crystal; case; functional; remark; initial-state E_B(defective) − E_B(pristine) for Ge 2p, averaged over 2 atoms 4.0 Å from the defect center [eV]; initial-state Ge 2p ΔBE referenced to the defect-free host (1 atom, distance to defect center 4.3 Å, algebraic minimum over 2 nonequivalent sites at that distance) [eV]; initial-state Ge 2p core-level shift (CLS, binding-energy scale) from pristine bulk for one atom in the shell 4.3 Å from the defect center, higher in value of the shell's 2 site classes [eV]; Ge 2p BE(defective) − BE(pristine), initial state only, 2-atom mean for the lower-valued of 2 kinds of site at 4.4 Å from the defect centre [eV]; initial-state Ge 2p core-level shift (CLS, binding-energy scale) from pristine bulk for one atom in the shell 4.4 Å from the defect center, higher in value of the shell's 2 site classes [eV]; initial-state Ge 2p core-level shift ΔE_B with respect to the perfect crystal for the atom at 4.5 Å from the defect centre [eV]
diamond-cubic germanium; nearest-neighbor F(i)–Sn(Ge) pair, at the experimental lattice parameters, charge state +1; r²SCAN; "such values missed their lab check; one k-point can split like atoms by about 0.3 eV"; 0.25; 0.11; 0.27; 0.21; 0.26; 0.25